crystal  symmetry  system  functional  remark  result
orthorhombic hafnium(IV) oxide  Pca2₁  nearest-neighbor Si(Hf)–Hᵢ pair, charge -1, C1 symmetry, atom: the defect's H, with 1 Si as neighbours  r2SCAN meta-GGA  -  on-site force constant along the stiffest axis (all other atoms fixed) 27.0 eV/Å²; second-largest eigenvalue of the single-atom Hessian (all other atoms frozen) 3.26 eV/Å²; lowest eigenvalue of the single-atom Hessian (all other atoms frozen) 2.95 eV/Å²; harmonic zero-point energy difference (H minus D) 81 meV
clean amorphous InGaZnO₄ surface  -  intact adsorbed pyridine, at a coverage of 0.86/nm²  r²SCAN on r²SCAN+rVV10 geometries  one small patch, and a learned potential made the glass  change in vacuum level on adsorption (after minus before) -1.38 eV
amorphous oxide of In and Ga in the atomic ratio 2:1  -  In atom (bonded to 6 O; 3.73 Å from the defect) at interstitial H (charge -1; as a hydroxyl; nearest metals In at 2.4 Å, In at 2.6 Å, In at 2.7 Å, In at 2.8 Å and Ga at 3.1 Å)  r2SCAN meta-GGA  such values missed their lab check, which had only other elements; a learned potential made the glass; metals trap two of the electrons, and in HSE06 such forms are almost never as stable as charge +1  ¹¹⁵In quadrupolar coupling constant C_Q -106 MHz; asymmetry parameter η of the electric field gradient tensor 0.85
dried amorphous SiO2, with strained, exposed Si and 1.4 free OH per nm²  -  surface Si atom (bonded to 4 O, and to S of the adsorbate; 1.5 Å below the adsorbate-free surface's top heavy atom) beside intact adsorbed H2S, coverage 0.69 per nm²  r²SCAN ΔSCF on r²SCAN+rVV10 geometries  its lab check passed, but had no case like this; one small patch, and a learned potential made the glass; the surface is metastable, as it has a lower form  silicon 2p3/2 ionisation energy referred to the adsorbate-free surface's vacuum level after calibration against a single measured line 109.51 eV; Si 2p3/2 binding energy shift relative to the substrate peak 0.70 eV; ΔBE_initial(Si 2p3/2) vs. substrate peak 1.04 eV; final-state term of ΔE_B(Si 2p3/2) relative to the substrate peak -0.34 eV